Ru(dmpd) adsorbed on Ru(10-11), dmpd: 2,4-dimethylpentadienyl by RPBE//rev-vdW-DF2 (remark: the same calculation in rev-vdW-DF2 missed its lab check) → formation energy w.r.t. Ru(s) + CH<sub>4</sub>(g) + H<sub>2</sub>(g) 7.33 eV
SiH<sub>3</sub>SiH<sub>2</sub>/C54-TiSi<sub>2</sub>(111) (Si termination, CH<sub>3</sub>CH(CH<sub>3</sub>)O precoverage 4.4 nm⁻²), 1.36 nm² of surface per periodic cell by RPBE//rev-vdW-DF2 (remark: the same calculation in rev-vdW-DF2 missed its lab check on clean surfaces; the surface itself rearranges; the layer rearranges into a higher form than its reference, and a lower one may exist; an adsorbed state may be short-lived; the layer has a lower arrangement that the search missed; the search may have missed a lower arrangement of the layer) → formation energy ΔE<sub>f</sub> with respect to gaseous SiH<sub>4</sub> and H<sub>2</sub> 2.03 eV, coverage-induced change in adsorption energy from the clean surface (positive if weaker) 1.91 eV
Mo(110) with adsorbed Mo(CH<sub>3</sub>NCH<sub>2</sub>)(N(CH<sub>3</sub>)<sub>2</sub>) by optB88-vdW//rev-vdW-DF2 (remark: the same calculation in rev-vdW-DF2 missed its lab check) → ΔE<sub>form</sub> (ref. Mo(s), CH<sub>4</sub>(g), NH<sub>3</sub>(g), H<sub>2</sub>(g)) 1.56 eV
one N atom replacing one O atom in a-InGaZnO<sub>4</sub>, site bonds in the undoped host: Ga–O 1.81 Å, Zn–O 2.00 Å, In–O 2.10 Å, E<sub>F</sub> = E<sub>VBM</sub> + E<sub>g</sub>, atomic references ½N<sub>2</sub> and ½O<sub>2</sub> by DD-PBE0 (remark: a learned potential made the glass; not checked against measurements, and a related check on crystals missed; one site in one model) → E^f (q = +1) 5.91 eV, E^f (q = -1) 3.72 eV
Ir(111) with adsorbed CCHCH<sub>2</sub>CCCHC by RPBE//rev-vdW-DF2 (remark: the same calculation in rev-vdW-DF2 missed its lab check) → formation energy ΔE<sub>f</sub> with respect to gaseous CH<sub>4</sub> and H<sub>2</sub> 9.40 eV
CHC on Si-terminated tetragonal MoSi<sub>2</sub>(112) by optB88-vdW//rev-vdW-DF2 (remark: the same calculation in rev-vdW-DF2 missed its lab check) → formation energy ΔE<sub>f</sub> with respect to gaseous CH<sub>4</sub> and H<sub>2</sub> 2.45 eV
Rh(CH3NC(CH2)NCH3) adsorbed on Si-terminated MnP-type RhSi(011) (axes b < a < c) by optB88-vdW//rev-vdW-DF2 (remark: the same calculation in rev-vdW-DF2 missed its lab check) → ΔE<sub>form</sub> (ref. Rh(s), CH<sub>4</sub>(g), NH<sub>3</sub>(g), H<sub>2</sub>(g)) 3.33 eV
Rh(111) with adsorbed CCHCHCHCCHC by rev-vdW-DF2 (remark: this method missed its lab check) → formation energy ΔE<sub>f</sub> with respect to gaseous CH<sub>4</sub> and H<sub>2</sub> 6.67 eV